First-principles data

As measured, B2O3 (amorphous) has an optical gap of 7.2 eV (UV absorption edge). When diboron trioxide (B2O3) (R-3c, no. 167) is calculated with hybrid DFT (HSE06), the calculated band gap is 6.7 eV. When Bi4Te5 (C2/m) is calculated with r²SCAN+rVV10, the volume is 35 Å³ per atom. When Ba2Ag2WTe5 (R-3m, no. 166) is calculated with DFT (r2SCAN), the volume is 33 Å³ per atom. When Li4CrSi5N10 (Cm) is calculated with DFT (r2SCAN), the formation energy is -1.1 eV per atom. When Ca3ScAlSb4 (Pbam, no. 55) is calculated with DFT (r2SCAN), the volume is 29 Å³ per atom. When ThFeCo3Ir (P-6m2, no. 187) is calculated with DFT (r2SCAN), the formation energy is -0.2 eV per atom. We ran DFT (r2SCAN) on Ti5Fe2GeC5 (P4/mmm, no. 123) and found that its density is 5.72 g/cm³, its cohesive energy is 6.47 eV/atom and its states at Fermi level is 0.156 per eV per atom. We ran DFT (r2SCAN) on LiFeAlH6 (P31c, no. 159) and found that its mean energy to give off all its H2 is 0.50 eV per molecule and its mass that it can give off as H2 is 6.31 %. We ran r²SCAN+rVV10 on Ag2Al2Te3S (C2, no. 5) and found that its shear modulus is 17 GPa and its Young's modulus is 46 GPa. We ran DFT (r2SCAN) on a (101)-oriented Li2MnGaN4 surface (I-4, no. 82) (spin-restricted) and found that its surface energy is 1.1 J/m². When Fe3Ni3Sb4 (C2/m, no. 12) is calculated with r²SCAN+rVV10 (remark: the magnetic order is undecided), the largest atomic moment is 2.84 μB, the magnetisation is 0.57 T and the size of the spin polarisation at Fermi level is 26 %. We ran DFT (r2SCAN) on SrYGaTe4 (P-31m) and found that its density is 4.76 g/cm³, its energy above competing phases is 40 meV/atom and its cohesive energy is 3.85 eV/atom. We ran DFT (r2SCAN) on ZnTa2N4 (Pnma, no. 62) and found that its magnetic moment is 0.0 μB per atom. We ran r²SCAN+rVV10 on TiTa2O7 (C2/c, no. 15) (spin-restricted) and found that its formation energy is -3.2 eV per atom. When TiRuTeO7 (P21/c, no. 14) is calculated with r²SCAN+rVV10, the density is 5.97 g/cm³, the energy above competing phases is 1 meV/atom and the cohesive energy is 5.19 eV/atom. We ran r²SCAN+rVV10 on CuMgCrTe3 (P-6c2) and found that its volume is 24 Å³ per atom.